Crystal; Space group; Case; Functional; Remark; Result
lead tellurite (PbTeO₃); P2₁/m, monoclinic; -; r2SCAN+rVV10; -; "lowest optical vibration at Γ 38 cm⁻¹; highest vibration at Γ, with the longitudinal shift 747 cm⁻¹"
NaSbP₂Se₆; R3, rhombohedral; -; r2SCAN+rVV10; -; volume 26.2 Å³ per atom
K₂YScO₄; C2/m, monoclinic; -; DFT (r2SCAN); -; "electronic permittivity 3.48; lowest optical vibration at Γ 115 cm⁻¹; highest vibration at Γ, with the longitudinal shift 584 cm⁻¹; lowest polar vibration 166 cm⁻¹; static birefringence 1.96"
TaCoSi; Pnma, orthorhombic; -; r2SCAN+rVV10; -; net moment 0.00 μB per atom
KPtScTe₄; P3m1, trigonal; -; rev-vdW-DF2; -; "density 6.49 g/cm³; states at Fermi level 0.11 per eV per atom"
SrPdAg; Imm2; -; PET-OMAD, quasi-harmonic to first order (on a structure that the potential relaxed and DFT didn't); -; "mean linear thermal expansion at 300 K by a learned potential 20.6 10⁻⁶/K; mean Grüneisen parameter at 300 K by a learned potential 2.04; thermal expansion along a at 300 K by a learned potential 16.4 10⁻⁶/K; thermal expansion along b at 300 K by a learned potential 23.2 10⁻⁶/K; thermal expansion along c at 300 K by a learned potential 22.3 10⁻⁶/K"
Se₂Br₃Cl₃; P1̄, triclinic; -; r2SCAN+D4; -; energy of formation -0.27 eV per atom
SnAs; Pm-3m; -; DFT (r2SCAN); -; volume 22.6 Å³ per atom
ScTaCN; P4/nmm, tetragonal; wavelength: 633, thickness: 10; r2SCAN+rVV10, from the optical spectrum; -; plasma energy of the free electrons 4.90 eV
CaAl2Te4; R-3m; element: Te; DFT (r2SCAN); -; mean screening shift of Te 3d5/2 1.20 eV
Hf₂C; R3̄m, rhombohedral; -; DFT (r2SCAN); -; energy of formation -0.74 eV per atom
BiAl(BO₃)₂; R3̄, rhombohedral; -; DFT (r2SCAN); without LO-TO splitting; top optical phonon 1264 cm⁻¹
GdZrIr₂H₄; Amm2, orthorhombic; -; DFT (r2SCAN); -; "density 11.31 g/cm³; energy above competing phases 61 meV/atom; cohesive energy 4.81 eV/atom; states at Fermi level 0.22 per eV per atom"
SbBO₃; Pc, monoclinic; -; rev-vdW-DF2; -; volume 14.9 Å³ per atom
Si₄O₇S; R3m, rhombohedral; -; r2SCAN+rVV10; -; net moment 0.00 μB per atom
CsRa2LuS4; Cmmm; -; r2SCAN+rVV10; -; energy of formation -2.14 eV per atom